Computed values

1. hydroxylated α-Al2O3(0001) (15.3 bridging OH/nm²), adsorbed product of the step O-H* + SiHCl3 → O-SiHCl2* + HCl, surface coverage 0.73 nm⁻²: r²SCAN on r²SCAN+rVV10 geometries (remark: the product may have lower forms) shift of the vacuum level by the adsorbate (relative to the adsorbate-free surface) 0.77 eV
2. vacancy of Se in free-standing monolayer PdSe2 (pentagonal): HSE06 most stable charge with Fermi level in mid gap 0.00 e, highest stable charge 0.00 e, lowest stable charge -1 e
3. CH2OH(a) → CHOH(a) + H(a) on NiAl(110)-Al/Ni: harmonic transition-state theory on r²SCAN+rVV10//rev-vdW-DF2 (remark: the same calculation in rev-vdW-DF2 missed its lab check on barriers) log10 of the forward rate constant in s⁻¹ (200 °C) 6.1, log10 of the forward rate constant in s⁻¹ (300 °C) 7.2, log10 of the forward rate constant in s⁻¹ (400 °C) 8.0, log10 of the backward rate constant in s⁻¹ (300 °C, per site at unit coverages) 8.5
4. 180° wall between polar domains on the (10-10) plane of wurtzite Al0.417In0.583N, IDB* boundary (zigzag), random-alloy model with 216 sites, one configuration only: r²SCAN on r²SCAN+rVV10 geometries (remark: not checked against measurements; the path didn't fully converge) mean barrier for the wall to move one step, held flat 510 mJ/m²